Calculated properties

Within PBEsol on r2SCAN geometries, the model's only Hf atom bonded to six O and one N in the amorphous HfO2 in a stack of TiN(001)/a-HfO<sub>2</sub>/TiN(001) (+5.2 O/nm²) (remark: atoms' shifts narrowly missed their lab check; one small model of the interface; the stack has a lower, rebuilt form; the shift's zero is unsure by a few tenths of an eV; the frozen core made Hf's shifts 21% too large in test molecules) is found to have an initial-state Hf 4f binding-energy shift (relative to the mean line 3 to 5.5 Å from the metal in the amorphous HfO2) of -0.29 eV.
The model's only Hf atom bonded to eight O in the amorphous HfO2 in a stack of amorphous HfO2 on monolayer WS2 was studied in PBEsol on HSE06+D3(BJ) geometries (remark: atoms' shifts narrowly missed their lab check; one small model of the interface; the frozen core made Hf's shifts 21% too large in test molecules), where its hafnium 4f core-level binding-energy shift (initial state) from the average over the amorphous HfO<sub>2</sub> interior equals 0.07 eV.
The model's only Hf atom bonded to five O in the amorphous Hf0.5Zr0.5O2 in a stack of amorphous Hf0.5Zr0.5O2 on amorphous SiO2 was studied in PBEsol on HSE06 geometries (remark: atoms' shifts narrowly missed their lab check; one small model of the interface; the frozen core made Hf's shifts 21% too large in test molecules), where its hafnium 4f core-level binding-energy shift (initial state) from the average over the amorphous Hf<sub>0.5</sub>Zr<sub>0.5</sub>O<sub>2</sub> interior equals -0.06 eV.
The model's only Hf atom bonded to six O and one W in the monoclinic HfO2(010) in a stack of monoclinic HfO2(010) between W(110) electrodes was studied in PBEsol on r2SCAN geometries (remark: atoms' shifts narrowly missed their lab check; one small model of the interface; the shift's zero is unsure by a few tenths of an eV; the frozen core made Hf's shifts 21% too large in test molecules), where its initial-state Hf 4f binding-energy shift (relative to the mean line 3 to 5.5 Å from the metal in the monoclinic HfO2(010)) equals -0.13 eV.